r²SCAN predicts that Bi$_{2}$O$_{4}$Sr [I4$_{1}$] has a maximum phonon frequency of 572 1/cm, a zone-center wavenumber ν$_{LO}$ of the highest longitudinal mode of 567 1/cm, an average phonon frequency ⟨ω⟩ of 241 1/cm, a Debye temperature from the mean lattice vibrational frequency of 462 K, a maximum phonon gap width Δω$_{max}$ of 24 1/cm and an E$_{ZPE}$ of 44.8 meV/atom.
r²SCAN+rVV10 predicts that H$_{6}$Na$_{2}$O$_{6}$Pt [P$\bar{3}$] has a maximum phonon frequency of 3611 1/cm, a zone-center wavenumber ν$_{LO}$ of the highest longitudinal mode of 3611 1/cm, an average phonon frequency ⟨ω⟩ of 899 1/cm, a Debye temperature from the mean lattice vibrational frequency of 1724 K, a maximum phonon gap width Δω$_{max}$ of 2259 1/cm and an E$_{ZPE}$ of 167.1 meV/atom.
r²SCAN gives CTa$_{2}$ [Pnma] a maximum phonon frequency of 720 1/cm, an average phonon frequency ⟨ω⟩ of 323 1/cm, a Debye temperature from the mean lattice vibrational frequency of 619 K, a maximum phonon gap width Δω$_{max}$ of 372 1/cm, an E$_{ZPE}$ of 60.0 meV/atom and a constant-volume specific heat (Cv, 298 K) of 0.158 J g⁻¹ K⁻¹.
r²SCAN predicts that O$_{3}$ScY [Ibca] has a maximum phonon frequency of 679 1/cm, a zone-center wavenumber ν$_{LO}$ of the highest longitudinal mode of 679 1/cm, an average phonon frequency ⟨ω⟩ of 344 1/cm, a Debye temperature from the mean lattice vibrational frequency of 660 K, a maximum phonon gap width Δω$_{max}$ of 0 1/cm and an E$_{ZPE}$ of 63.9 meV/atom.
r²SCAN gives alpha-AgGaO2 [R-3m] a maximum phonon frequency of 699 1/cm, a zone-center wavenumber ν$_{LO}$ of the highest longitudinal mode of 687 1/cm, an average phonon frequency ⟨ω⟩ of 325 1/cm, a Debye temperature from the mean lattice vibrational frequency of 623 K, a maximum phonon gap width Δω$_{max}$ of 14 1/cm and an E$_{ZPE}$ of 60.4 meV/atom.
r²SCAN gives HoLiS$_{2}$ [R$\bar{3}$m] a maximum phonon frequency of 363 1/cm, a zone-center wavenumber ν$_{LO}$ of the highest longitudinal mode of 362 1/cm, an average phonon frequency ⟨ω⟩ of 191 1/cm, a Debye temperature from the mean lattice vibrational frequency of 366 K, a maximum phonon gap width Δω$_{max}$ of 0 1/cm and an E$_{ZPE}$ of 35.5 meV/atom.
r²SCAN+U gives MnO$_{3}$Si clinopyroxene a maximum phonon frequency of 1103 1/cm, an average phonon frequency ⟨ω⟩ of 452 1/cm, a Debye temperature from the mean lattice vibrational frequency of 867 K, a maximum phonon gap width Δω$_{max}$ of 126 1/cm, an E$_{ZPE}$ of 84.1 meV/atom and a constant-volume specific heat (Cv, 298 K) of 0.649 J g⁻¹ K⁻¹.
r²SCAN+U predicts that Cl$_{9}$RbW$_{3}$ [P$\bar{3}$] has a maximum phonon frequency of 334 1/cm, an average phonon frequency ⟨ω⟩ of 174 1/cm, a Debye temperature from the mean lattice vibrational frequency of 333 K, a maximum phonon gap width Δω$_{max}$ of 94 1/cm, an E$_{ZPE}$ of 32.3 meV/atom and a constant-volume specific heat (Cv, 298 K) of 0.315 J g⁻¹ K⁻¹.
r²SCAN+rVV10 predicts that Cs$_{2}$La$_{2}$PaSe$_{6}$ [C2/m] has a maximum phonon frequency of 199 1/cm, a zone-center wavenumber ν$_{LO}$ of the highest longitudinal mode of 199 1/cm, an average phonon frequency ⟨ω⟩ of 106 1/cm, a Debye temperature from the mean lattice vibrational frequency of 204 K, a maximum phonon gap width Δω$_{max}$ of 7 1/cm and an E$_{ZPE}$ of 19.8 meV/atom.
r²SCAN predicts that BaIrO$_{6}$Ru [P312] has a maximum phonon frequency of 664 1/cm, an average phonon frequency ⟨ω⟩ of 350 1/cm, a Debye temperature from the mean lattice vibrational frequency of 672 K, a maximum phonon gap width Δω$_{max}$ of 95 1/cm, an E$_{ZPE}$ of 65.2 meV/atom and a constant-volume specific heat (Cv, 298 K) of 0.326 J g⁻¹ K⁻¹.
r²SCAN+rVV10 predicts that Ag$_{2}$HgSSnTe$_{3}$ [Cm] (remark: may be too low, without LO-TO splitting) has a maximum phonon frequency of 314 1/cm.
r²SCAN+U gives orthorhombic LiMnO$_{2}$ a maximum phonon frequency of 729 1/cm, a zone-center wavenumber ν$_{LO}$ of the highest longitudinal mode of 729 1/cm, an average phonon frequency ⟨ω⟩ of 363 1/cm, a Debye temperature from the mean lattice vibrational frequency of 697 K, a maximum phonon gap width Δω$_{max}$ of 0 1/cm and an E$_{ZPE}$ of 67.6 meV/atom.
r²SCAN gives RbNbF6 [R-3] a maximum phonon frequency of 690 1/cm, a zone-center wavenumber ν$_{LO}$ of the highest longitudinal mode of 690 1/cm, an average phonon frequency ⟨ω⟩ of 258 1/cm, a Debye temperature from the mean lattice vibrational frequency of 494 K, a maximum phonon gap width Δω$_{max}$ of 273 1/cm and an E$_{ZPE}$ of 47.9 meV/atom.
r²SCAN predicts that GeSi$_{7}$ [P$\bar{4}$3m] has a maximum phonon frequency of 507 1/cm, an average phonon frequency ⟨ω⟩ of 318 1/cm, a Debye temperature from the mean lattice vibrational frequency of 611 K, a maximum phonon gap width Δω$_{max}$ of 0 1/cm, an E$_{ZPE}$ of 59.2 meV/atom and a constant-volume specific heat (Cv, 298 K) of 0.598 J g⁻¹ K⁻¹.
r²SCAN+U gives O$_{3}$VZn [Cmcm] a maximum phonon frequency of 1058 1/cm, a zone-center wavenumber ν$_{LO}$ of the highest longitudinal mode of 1055 1/cm, an average phonon frequency ⟨ω⟩ of 373 1/cm, a Debye temperature from the mean lattice vibrational frequency of 715 K, a maximum phonon gap width Δω$_{max}$ of 258 1/cm and an E$_{ZPE}$ of 69.4 meV/atom.
r²SCAN+rVV10 gives CdBeTe2 [Cm] a maximum phonon frequency of 467 1/cm, a zone-center wavenumber ν$_{LO}$ of the highest longitudinal mode of 461 1/cm, an average phonon frequency ⟨ω⟩ of 182 1/cm, a Debye temperature from the mean lattice vibrational frequency of 349 K, a maximum phonon gap width Δω$_{max}$ of 177 1/cm and an E$_{ZPE}$ of 33.8 meV/atom.
r²SCAN predicts that F$_{6}$GeMg [R$\bar{3}$] has a maximum phonon frequency of 715 1/cm, a zone-center wavenumber ν$_{LO}$ of the highest longitudinal mode of 715 1/cm, an average phonon frequency ⟨ω⟩ of 339 1/cm, a Debye temperature from the mean lattice vibrational frequency of 651 K, a maximum phonon gap width Δω$_{max}$ of 31 1/cm and an E$_{ZPE}$ of 63.1 meV/atom.
r²SCAN+U predicts that Bi$_{5}$Fe$_{2}$O$_{12}$ [C2/m] (remark: may be too low, without LO-TO splitting) has a maximum phonon frequency of 588 1/cm.
r²SCAN+rVV10 gives Tl4PbI6 [Pbam] a maximum phonon frequency of 112 1/cm, an average phonon frequency ⟨ω⟩ of 54 1/cm, a Debye temperature from the mean lattice vibrational frequency of 103 K, a maximum phonon gap width Δω$_{max}$ of 0 1/cm, an E$_{ZPE}$ of 10.0 meV/atom and a constant-volume specific heat (Cv, 298 K) of 0.153 J g⁻¹ K⁻¹.
r²SCAN+rVV10 gives CsH [Cmcm] a maximum phonon frequency of 748 1/cm and a zone-center wavenumber ν$_{LO}$ of the highest longitudinal mode of 748 1/cm.
r²SCAN predicts that Hf3B4 [Immm] has a maximum phonon frequency of 734 1/cm, an average phonon frequency ⟨ω⟩ of 391 1/cm, a Debye temperature from the mean lattice vibrational frequency of 751 K, a maximum phonon gap width Δω$_{max}$ of 208 1/cm, an E$_{ZPE}$ of 72.8 meV/atom and a constant-volume specific heat (Cv, 298 K) of 0.219 J g⁻¹ K⁻¹.
r²SCAN gives Cu$_{2}$InZr [Fm$\bar{3}$m] a maximum phonon frequency of 218 1/cm, an average phonon frequency ⟨ω⟩ of 138 1/cm, a Debye temperature from the mean lattice vibrational frequency of 264 K, a maximum phonon gap width Δω$_{max}$ of 0 1/cm, an E$_{ZPE}$ of 25.6 meV/atom and a constant-volume specific heat (Cv, 298 K) of 0.288 J g⁻¹ K⁻¹.
r²SCAN predicts that pyrite-type RhS$_{2}$ has a maximum phonon frequency of 362 1/cm, an average phonon frequency ⟨ω⟩ of 224 1/cm, a Debye temperature from the mean lattice vibrational frequency of 429 K, a maximum phonon gap width Δω$_{max}$ of 30 1/cm, an E$_{ZPE}$ of 41.6 meV/atom and a constant-volume specific heat (Cv, 298 K) of 0.403 J g⁻¹ K⁻¹.
r²SCAN gives Ca$_{4}$O$_{5}$Sr [C2/m] a maximum phonon frequency of 553 1/cm, a zone-center wavenumber ν$_{LO}$ of the highest longitudinal mode of 553 1/cm, an average phonon frequency ⟨ω⟩ of 277 1/cm, a Debye temperature from the mean lattice vibrational frequency of 531 K, a maximum phonon gap width Δω$_{max}$ of 0 1/cm and an E$_{ZPE}$ of 51.5 meV/atom.
r²SCAN+U gives double perovskite CrFeLa$_{2}$O$_{6}$ [P2$_{1}$/c] a maximum phonon frequency of 694 1/cm, an average phonon frequency ⟨ω⟩ of 321 1/cm, a Debye temperature from the mean lattice vibrational frequency of 615 K, a maximum phonon gap width Δω$_{max}$ of 80 1/cm, an E$_{ZPE}$ of 59.6 meV/atom and a constant-volume specific heat (Cv, 298 K) of 0.415 J g⁻¹ K⁻¹.
r²SCAN+rVV10 gives Cs2NpBr6 [Fm-3m] a maximum phonon frequency of 212 1/cm, a zone-center wavenumber ν$_{LO}$ of the highest longitudinal mode of 210 1/cm, an average phonon frequency ⟨ω⟩ of 85 1/cm, a Debye temperature from the mean lattice vibrational frequency of 163 K, a maximum phonon gap width Δω$_{max}$ of 63 1/cm and an E$_{ZPE}$ of 15.8 meV/atom.
r²SCAN predicts that CaHgO$_{2}$ [R$\bar{3}$m] has a maximum phonon frequency of 736 1/cm, a zone-center wavenumber ν$_{LO}$ of the highest longitudinal mode of 736 1/cm, an average phonon frequency ⟨ω⟩ of 279 1/cm, a Debye temperature from the mean lattice vibrational frequency of 535 K, a maximum phonon gap width Δω$_{max}$ of 192 1/cm and an E$_{ZPE}$ of 51.9 meV/atom.
r²SCAN gives Lu2Si2O7 [P43212] a maximum phonon frequency of 1084 1/cm, a zone-center wavenumber ν$_{LO}$ of the highest longitudinal mode of 1084 1/cm, an average phonon frequency ⟨ω⟩ of 451 1/cm, a Debye temperature from the mean lattice vibrational frequency of 864 K, a maximum phonon gap width Δω$_{max}$ of 99 1/cm and an E$_{ZPE}$ of 83.8 meV/atom.
r²SCAN+U predicts that Mn3O4 [Pbcm] has a maximum phonon frequency of 675 1/cm, a zone-center wavenumber ν$_{LO}$ of the highest longitudinal mode of 668 1/cm, an average phonon frequency ⟨ω⟩ of 339 1/cm, a Debye temperature from the mean lattice vibrational frequency of 650 K, a maximum phonon gap width Δω$_{max}$ of 0 1/cm and an E$_{ZPE}$ of 63.0 meV/atom.
r²SCAN gives SnRuSbO6 [P42nm] a maximum phonon frequency of 759 1/cm, an average phonon frequency ⟨ω⟩ of 392 1/cm, a Debye temperature from the mean lattice vibrational frequency of 752 K, a maximum phonon gap width Δω$_{max}$ of 94 1/cm, an E$_{ZPE}$ of 72.9 meV/atom and a constant-volume specific heat (Cv, 298 K) of 0.376 J g⁻¹ K⁻¹.
r²SCAN predicts that Bi$_{2}$Cu$_{2}$O$_{2}$SSe [P4mm] has a maximum phonon frequency of 505 1/cm, a zone-center wavenumber ν$_{LO}$ of the highest longitudinal mode of 504 1/cm, an average phonon frequency ⟨ω⟩ of 177 1/cm, a Debye temperature from the mean lattice vibrational frequency of 341 K, a maximum phonon gap width Δω$_{max}$ of 33 1/cm and an E$_{ZPE}$ of 33.0 meV/atom.
r²SCAN+rVV10 gives Cl$_{2}$H$_{2}$Zn [P4$_{2}$/mmc] (remark: At 298 K the displacement of H is too large for harmonic theory to hold) a maximum phonon frequency of 4394 1/cm, an average phonon frequency ⟨ω⟩ of 470 1/cm, a Debye temperature from the mean lattice vibrational frequency of 901 K, a maximum phonon gap width Δω$_{max}$ of 4073 1/cm, an E$_{ZPE}$ of 87.4 meV/atom and a constant-volume specific heat (Cv, 298 K) of 0.776 J g⁻¹ K⁻¹.